DFT results

| Compound | Symmetry | Theory | Result |
|---|---|---|---|
| tetragonal BCaCo2Ga2 | #123 | r2SCAN + spin-orbit coupling | Co orbital magnetic moment (spin quantization axis along c) 0.016 μB; B orbital magnetic moment (spin quantization axis along c) -0.004 μB |
| tetragonal CrRu2V5 | #139 | r2SCAN + spin-orbit coupling | Cr orbital magnetic moment (spin quantization axis along c) -0.003 μB; Ru orbital magnetic moment (spin quantization axis along c) 0.012 μB; m_L(Cr) with spins along the a direction -0.001 μB; m_L(Ru) with spins along the a direction 0.010 μB |
| cubic Cl6Fr2Os | #225 | r2SCAN + spin-orbit coupling | Os orbital magnetic moment (spin quantization axis along [1 −1 −1]) 0.003 μB; Cl orbital magnetic moment (spin quantization axis along [1 −1 −1]) 0.011 μB; Os orbital magnetic moment (spin quantization axis along [110]) 0.285 μB; Cl orbital magnetic moment (spin quantization axis along [110]) 0.022 μB |
| tetragonal Fe2Ti3Zr | #123 | r2SCAN + spin-orbit coupling | Fe orbital magnetic moment (spin quantization axis along c) 0.027 μB; m_L(Fe) with spins along the a direction 0.029 μB |
| orthorhombic CsMnS3Th | #63 | r2SCAN + spin-orbit coupling | m_orb(Mn) for M ∥ b 0.045 μB; m_orb(Th) for M ∥ b -0.060 μB; Mn orbital magnetic moment (spin quantization axis along c) 0.012 μB; Th orbital magnetic moment (spin quantization axis along c) -0.026 μB |
| tetragonal GaMn3Rh4 | #139 | r2SCAN + spin-orbit coupling | orbital moment μ_L of Rh for spins parallel to [0 1 −0.14] 0.001 μB; orbital moment μ_L of Rh for spins parallel to [0 1 0.87] 0.005 μB |
| hexagonal Fe3MgP4Ru3 | #187 | r2SCAN + spin-orbit coupling | Ru orbital magnetic moment (spin quantization axis along c) 0.008 μB; Fe orbital magnetic moment (spin quantization axis along [120]) 0.043 μB; Ru orbital magnetic moment (spin quantization axis along [120]) 0.021 μB |
| GdTaO4 | I41/a | r2SCAN + spin-orbit coupling | Gd orbital magnetic moment (spin quantization axis along c) 0.015 μB; m_L(Gd) with spins along the a direction 0.014 μB |
| tetragonal CuHf3Mn2 | #123 | r2SCAN + spin-orbit coupling | Cu orbital magnetic moment (spin quantization axis along c) 0.013 μB; m_L(Cu) with spins along the a direction 0.009 μB |
| rhombohedral AuCrS2 | #166 | r2SCAN + spin-orbit coupling | Cr orbital magnetic moment (spin quantization axis along c) -0.002 μB |
| rhombohedral AuFePt2 | #166 | r2SCAN + spin-orbit coupling | Pt orbital magnetic moment (spin quantization axis along c) 0.066 μB; m_L(Fe) with spins along the a direction 0.048 μB; m_L(Pt) with spins along the a direction 0.076 μB |
| monoclinic CrS4Sb | #12 | r2SCAN + spin-orbit coupling | m_orb(Cr) for M ∥ b -0.018 μB; orbital moment μ_L of Cr for spins parallel to [−0.45 0 1] -0.020 μB |
| monoclinic Ga2MnS4 | #6 | r2SCAN + spin-orbit coupling | orbital moment μ_L of Mn for spins parallel to [1 0 −0.35] 0.005 μB; orbital moment μ_L of Mn for spins parallel to [0.41 0 1] 0.004 μB |
| tetragonal AgMnOTe | #129 | r2SCAN + spin-orbit coupling | Mn orbital magnetic moment (spin quantization axis along c) -0.012 μB; m_L(Mn) with spins along the a direction 0.008 μB; m_L(Te) with spins along the a direction -0.007 μB |
| TlGeVBr6 | P312 | r2SCAN + spin-orbit coupling | V orbital magnetic moment (spin quantization axis along c) 0.002 μB; Br orbital magnetic moment (spin quantization axis along c) 0.002 μB; V orbital magnetic moment (spin quantization axis along [1 −1 0]) -0.043 μB; Br orbital magnetic moment (spin quantization axis along [1 −1 0]) 0.003 μB |
| tetragonal Mn2RuV3 | #123 | r2SCAN + spin-orbit coupling | Mn orbital magnetic moment (spin quantization axis along c) 0.012 μB; Ru orbital magnetic moment (spin quantization axis along c) 0.032 μB; m_L(Mn) with spins along the a direction 0.011 μB; m_L(Ru) with spins along the a direction 0.030 μB |
| TaCoRuAl | F-43m | r2SCAN + spin-orbit coupling | m_L(Ru) with spins along the a direction 0.003 μB |
| Co2In2Ga | Immm | r2SCAN + spin-orbit coupling | m_L(In) with spins along the a direction -0.003 μB; m_L(Ga) with spins along the a direction 0.000 μB; In orbital magnetic moment (spin quantization axis along c) -0.003 μB; Ga orbital magnetic moment (spin quantization axis along c) -0.003 μB |
| rhombohedral BiFeO3 | #160 | r2SCAN + spin-orbit coupling | Fe orbital magnetic moment (spin quantization axis along c) 0.019 μB; m_L(Fe) with spins along the a direction 0.016 μB |
| tetragonal Co2FeMn | #123 | r2SCAN + spin-orbit coupling | Mn orbital magnetic moment (spin quantization axis along c) 0.012 μB; Fe orbital magnetic moment (spin quantization axis along c) 0.048 μB; m_L(Mn) with spins along the a direction 0.013 μB; m_L(Fe) with spins along the a direction 0.049 μB |
| orthorhombic CoNiPt | #44 | r2SCAN + spin-orbit coupling | Co orbital magnetic moment (spin quantization axis along c) 0.070 μB; Ni orbital magnetic moment (spin quantization axis along c) 0.039 μB; Pt orbital magnetic moment (spin quantization axis along c) 0.085 μB; m_orb(Ni) for M ∥ b 0.035 μB; m_orb(Pt) for M ∥ b 0.091 μB |
| Rb3SrMn2F9 | P-3m1 | r2SCAN + spin-orbit coupling | Mn orbital magnetic moment (spin quantization axis along c) 0.002 μB; m_L(Mn) with spins along the a direction 0.002 μB |
| monoclinic CrHfLiSe4 | #10 | r2SCAN + spin-orbit coupling | orbital moment μ_L of Cr for spins parallel to [0.96 0 1] 0.009 μB; m_orb(Cr) for M ∥ b 0.007 μB |
| tetragonal CoIrMn4Si2 | #115 | r2SCAN + spin-orbit coupling | Co orbital magnetic moment (spin quantization axis along c) 0.032 μB; m_L(Co) with spins along the a direction 0.042 μB |